NbPd in No. 51 | DFT (LDA) | volume: 16 Å³/atom
Ti3S3Se2Te in R3 | PBEsol+DMFT | largest lasting moment of a d shell in the paramagnet: 0.065 μB | largest instantaneous moment of a d shell: 1.477 μB | mass enhancement of the quasiparticles: 1.111
Y4AsP2Te in Cmmm, on the lattice of Sc4AsP2Te | DFT (PBEsol) (remark: without LO-TO splitting) | top optical phonon: 336 cm-1
CdGaAsS in No. 160 | DFT (PBEsol) | elastic Debye temperature: 279.2 K
BaPtTe in No. 109 | DFT (PBEsol) | density of states within about 0.4 eV of the Fermi level: 0.206 states/eV per atom | highest zone-centre vibration of the computed cell: 171.6 cm⁻¹
C2BiO3 in No. 12, -0.8% biaxial strain parallel to (100) | HSE06+D3 | lattice constant a: 10.19 Å | lattice constant b: 7.845 Å | lattice constant c: 4.277 Å | density: 5.494 g/cm³ | mean distance to the nearest neighbour: 1.535 Å | shortest distance from Bi to its first shell of neighbours: 2.106 Å
SnB2O3Br2 in No. 157 | rVV10 | lowest optical phonon at the zone centre (negative if imaginary): -113.5 cm⁻¹
Sc2AsTe in No. 194, -2% biaxial strain parallel to (0001) | DFT (PBEsol) | lowest optical phonon at the zone centre (negative if imaginary): 83.65 cm⁻¹